Computed values

[r2SCAN] As4 Mg2 Pb1 Si1 in I-4, #82: ΔHf = -0.3 eV/atom